First-principles data

With r2SCAN-D4//ωB97X-D3(BJ), we obtain for the gas-phase reaction e + W(NH2)3 → NH2⁺ + W(NH2)2 + 2e (remark: not checked against measurements; a ground state's spin is unsure) an E_th (thermochemical, 0 K) of 15.11 eV.
Calculations on the gas-phase dissociative electron attachment e⁻ + Co(NH2)(chd) → Co(chd) + NH2⁻ (chd: 1,3-cyclohexadiene) with r2SCAN-D4//ωB97X-D3(BJ) (remark: not checked against measurements; a ground state's spin is unsure) yield an E_th (thermochemical, 0 K) of 2.95 eV.